DFT results

DFT-HSE06 gives the (Zn_Al–V_Al) defect complex in AlN (charge -1, spin 3/2, about Cs symmetry, nucleus: Al with 4 N at 1.84 to 1.89 Å, 1.84 Å from the atom with the most spin, mean of 2 alike) (remark: the isotropic part lacks core polarization) a ²⁷Al principal hyperfine constant Aii (smallest in magnitude) of -8.23 MHz, a principal ²⁷Al hyperfine coupling of second-largest magnitude of -9.63 MHz and a largest-magnitude principal component of A(²⁷Al) of -9.88 MHz.